Calculated properties

crystal & symmetry & case & method & remark & result \\
\hline
SnWNbS₆ & Cm, No. 8 & ultrathin sheet, 2 layers & rVV10 & - & calculated band gap 0.0 eV \\
Ca2AuZn4Si3 & P-4m2 & neutral Au interstitial, 30-atom cell, from the pure elements & vdW-DF3-opt1 & doubtful: it includes the strain energy of another functional's geometry & ΔEf 1.0 eV \\
Ni₅Mo & P6̄2m, No. 189 & vanadium replacing molybdenum, 1 in 6 & MACE-MPA-0 (machine-learned potential) & - & substitution energy E_sub -0.5 eV \\
NiBaO₃ & P6₃mc, No. 186 & (112̄0) surface plane, 5.6 Å film & PBEsol+DMFT & - & largest long-lived d-shell local moment in the paramagnetic state 0.000 μB; largest instantaneous d-shell magnetic moment 1.186 μB \\
PbPoMnO₆ & P312, No. 149 & - & PBEsol & - & largest on-site spin moment 2.530 μB \\
Al₂Cu₅Si & I4/mmm, No. 139 & (100) surface plane, 9.4 Å film & PBEsol & - & surface energy 1.5 J/m² \\
Sn₂Au₂CuAg & Immm, No. 71 & (001) surface plane, 20.3 Å film & PBEsol & - & vacuum work function 4.6 eV \\
Ag₅SF₄ & I4/m, No. 87 & - & vdW-DF-cx & doubtful: it includes the strain energy of another functional's geometry & formation energy -0.9 eV atom⁻¹ \\